Computed values

| formula | space group | case | method | average DOS within approximately ±0.4 eV of the Fermi level [states/eV per atom] |
|---|---|---|---|---|
| body-centered cubic niobium | - | neutral V_{Nb} defect, 32 atoms/cell | GGA-PBEsol | 1.234 |
| In₄P₃N | P4̄3m | neutral V_{N} defect, 32 atoms/cell | GGA-PBE | 0.124 |
| zirconium ruthenium phosphide | Pnma | - | GGA-PBEsol | 0.554 |
| CdSnP2 | R3m | Sb substituting for Cd, 1 in 7 | PBE+D3(BJ) | 0.175 |
| ordered Hf₀.₂₅Ti₀.₇₅Si₂ | C222 | As_{Si} defect (next to 5 Si and 5 Ti), 1-in-24 replacement | GGA-PBEsol | 0.340 |
| PdPt₃Si₄ | Amm2 | Co_{Pt} defect (site 2 of 2), doped with 16.7% cobalt | GGA-PBEsol | 0.154 |
| ThNi₂ | Fd3̄m | - | r2SCAN+rVV10 | 0.960 |
| TiNb2MoN4 | P3m1 | - | GGA-PBE | 0.411 |